formula & case & theory & remark & result \\
\hline
bare TiN(100) & reaction [C4H9S]* + CCTBA → [C4H9S]Co2(CO)5(C6H10)* + CO (CCTBA = dicobalt hexacarbonyl tert-butylacetylene) at a full inhibitor layer of butanethiol (bound by BuSH → C4H9S* + ½ H2; 5.6 per nm²), less one molecule per cell,, 1.78 nm² cell & r²SCAN+rVV10 & not checked against measurements; a structure isn't fully relaxed; from a constrained structure, not a true saddle; the reference layer relaxed to a lower form & transition-state energy relative to the separated reactants 3.98 eV \\
hydroxylated monoclinic HfO2(-111), with 2.3 terminal OH and 2.3 bridging OH per nm² & reaction O-H* + MoO2Cl2 → O-MoO2Cl* + HCl at a full inhibitor layer of butanethiol (bound by BuSH + OH* → C4H9S* + H2O; 3.8 per nm²), less one molecule per cell,, 1.31 nm² cell, gas at 10 Pa & transition-state theory on HSE06-D3(BJ)//r²SCAN+rVV10 & not checked against measurements; from a constrained structure, not a true saddle; with estimated vibrations & Ea(from adsorbed state, 400 °C) in the Arrhenius rate law 1.29 eV; common logarithm of the forward reaction rate coefficient (per second, from the adsorbed state) at 400 °C 3.3; log10 of the reaction probability at 400 °C -0.6 \\